Formula & Case & Method & Remark & Result \\
\hline
TiN(111), with a full layer of O in the places of the next N, and H on one O in three & reaction O-H* + HfCl4 → O-HfCl3* + HCl (first ligand exchange), 0.93 nm² cell & transition-state theory on rev-vdW-DF2//r2SCAN+rVV10 & r2SCAN+rVV10 missed its lab check on barriers; a higher saddle may lie on the way & lg(r/s⁻¹) per free surface site, gas → TS, 1 Torr, 300 °C 4.3; lg(r/s⁻¹) per free surface site, gas → TS, 1 Torr, 400 °C 3.7; log10[k(100 °C)/s⁻¹], starting from the adsorbed state 4.6; log10[k(200 °C)/s⁻¹], starting from the adsorbed state 6.4; log10[k(300 °C)/s⁻¹], starting from the adsorbed state 7.6; log10[k(400 °C)/s⁻¹], starting from the adsorbed state 8.4 \\
Cu(111) with adsorbed SiH₃I & - & optB88-vdW//rev-vdW-DF2 & the same calculation in rev-vdW-DF2 missed its lab check on binding energies & ΔG_ads (harmonic approximation, 200 °C, 10 Pa) 0.67 eV; ΔG_ads (harmonic approximation, 300 °C, 10 Pa) 0.92 eV; ΔG_ads (harmonic approximation, 400 °C, 10 Pa) 1.17 eV \\
amorphous In-Ga-Zn oxide (In:Ga:Zn = 3:2:1) & O atom (bonded to 2 In, 1 Ga and 1 Zn; 3.49 Å from the defect) at interstitial H (charge -1; as H on metal; nearest metals In at 1.9 Å, In at 2.0 Å, Ga at 2.8 Å, Ga at 3.0 Å and In at 3.5 Å) & DFT (r2SCAN) & such values missed their lab check; a learned potential made the glass; the structure isn't a minimum in HSE06; usually not the lowest form at this charge & ¹⁷O quadrupolar coupling constant C_Q 3.64 MHz; asymmetry parameter of the nuclear quadrupole interaction 0.11 \\
interstitially incorporated O₂ molecule in amorphous gallium-zinc oxide (Ga:Zn molar ratio of 1:1) & at a site beside a void where it rests at charge 0 as a triplet O2 molecule, with O bonded to no metal, and O bonded to Zn at 2.39 Å & HSE06 (relaxed in HSE06) & a learned potential made the glass; not checked against measurements, and a related check on crystals missed; one site in one model & effective electron correlation energy (U) 0.67 eV \\
β-Ga2O3 (C2/m) with Hf on 4.17% of the Ga sites (1.6×10²¹ cm⁻³) & periodic array of neutral dopants, site beside 6 O, at the undoped r2SCAN lattice, site symmetry m, no spin-orbit coupling & LAK on r2SCAN geometries & not checked against measurements & center of gravity of the hafnium d level in the conduction band referenced to the valence band maximum 6.12 eV; lowest energy of the hafnium d level in the conduction band, referenced to the top of the valence band 5.53 eV; Hf d-level top in the CB (relative to VBM) 6.63 eV; Hf d-level occupancy (level in the CB) 0.0 %; weight on the Hf site of the Hf d level in the CB 56 % \\
near-interfacial oxygen vacancy in the SiO₂/GaN(11̄00) system & 4.3 Å into the amorphous SiO2 from interface 2, at a site bonded to 2 Si & hybrid DFT (HSE06) & one site in one model; shallow levels aren't counted & equilibrium charge state with E_F = E_VBM of GaN 2 e; stable charge state for the Fermi level at the GaN conduction band minimum 0.00 e \\
gas-phase reaction Ag(tfac) → Ag + tfac & tfac: trifluoroacetylacetonato & ωB97M(2)//PBE0-D3(BJ) & not checked against measurements & bond-breaking enthalpy at 298 K 259.8 kJ/mol \\
step in which adsorbed CCHCHCHCHC and adsorbed O react to give adsorbed CCHCHCCHC and adsorbed OH on Rh(111) & - & optB88-vdW//rev-vdW-DF2 & the same calculation in rev-vdW-DF2 missed its lab check & activation barrier with respect to the separately adsorbed reactants 1.37 eV \\
Co on free-standing pristine 1L 1H-WSe₂ under +4% biaxial strain (tensile) & - & rev-vdW-DF2 on r2SCAN+rVV10 geometries & not checked against measurements; a trap on the path costs more to leave & trans-sheet penetration energy barrier measured from the as-landed position 0.32 eV \\
gas-phase dissociation Ir(NMe2) → Ir + NMe2 & - & ωB97M-V//ωB97X-D3(BJ) & not checked against measurements & dissociation energy at 0 K 2.74 eV \\
the aqueous cleavage of the Si-N bond of Si(NH2)3-N(CH3)2 (a cluster model of SiCN) by H3PO4 & 3 further explicit waters, etchant at 1 mol/L, associative path & PBE0-D3(BJ)/SMD//B3LYP-D4 & this method missed its lab check; the change with temperature is unreliable; probably overstates the barrier, as another protonated group would leave first; ωB97M-V's Si-N barriers are far below those from measured etch rates & log10(k_Eyring/s⁻¹) per bond at 80 °C with 1 mol/L etchant 6.0; log10(k_Eyring/s⁻¹) per bond at 160 °C with 1 mol/L etchant 7.4 \\
aqueous cleavage of the Sn-O bond of Sn(OH)3-OGa(OH)2(H2O) (a cluster model of an oxide of In, Ga, Zn or Sn, such as IGZO or ITO) by water & 3 further explicit waters, in pure water, hydrolysis & ωB97M-V/SMD//B3LYP-D4 & this method missed its lab check; the metal has fewer neighbors than in many solids, so may react far more easily than its film; the metal may hold too few waters; ωB97M-V's barriers on metals are below measured ones; forms with a further bridge, which can be much lower, were left out & ΔG‡(25 °C, largest rise from reactants or any earlier minimum) 45.7 kJ/mol; log10(k_Eyring/s⁻¹) per bond at 25 °C in pure water 4.8 \\
amorphous In-Ga-Zn oxide (In:Ga:Zn = 5:1:6) & O atom (bonded to 4 In; 3.07 Å from the defect) at interstitial H (charge -1; as a hydroxyl; nearest metals In at 2.2 Å, Zn at 2.4 Å, Zn at 2.5 Å, In at 2.5 Å and In at 2.9 Å) & DFT (r2SCAN) & such values missed their lab check; a learned potential made the glass; metals trap two of the electrons, and in HSE06 such forms are almost never as stable as charge +1; includes a lasting rearrangement of the glass & ¹⁷O quadrupolar coupling constant C_Q 2.25 MHz; asymmetry parameter of the nuclear quadrupole interaction 0.25 \\
Ge(100)-(2×1), with one OH and one H on each dimer, and every OH on the same side of the row & band of the Hf-O stretch of O bonded to Ge and Hf (mixed with the Ge-O stretch of O bonded to Ge and Hf; one mode per cell) at the reacting site after the step O-H* + HfCl4 → O-HfCl3* + HCl, 1.3 nm² cell & rev-vdW-DF2 & the product may have lower forms & ν̃_harm 761 1/cm \\
H interstitial near the o-Hf₀.₅Zr₀.₅O₂(100)/a-Al₂O₃ interface & 2.5 Å into the amorphous Al2O3 from interface 2, bonded to 1 O at charge +1, bonded to 2 Al at charge -1 & hybrid DFT (HSE06) & one site in one model; this method missed its lab check & position of the +1/-1 level above the valence-band top of orthorhombic Hf₀.₅Zr₀.₅O₂ 3.94 eV; transition level below conduction band of orthorhombic Hf0.5Zr0.5O2 (+1/-1) 1.62 eV; E(+1/-1) − E_V, with E_V of amorphous Al₂O₃ 3.56 eV; separation between the amorphous Al₂O₃ conduction-band edge and the +1/-1 trap level, E_C − E_t 1.88 eV \\
non-crystalline ZrO₂ layer over a non-crystalline SiO₂ underlayer & O atom (bonded to 2 Si at 1.63 Å with an angle of 130°; 0.1 Å into the amorphous ZrO2 from the interface) in a stack & r2SCAN ΔSCF on HSE06 geometries & atoms' shifts narrowly missed their lab check; one small model of the interface & oxygen 1s binding energy minus its average over the interior of the amorphous ZrO₂ layer 1.67 eV \\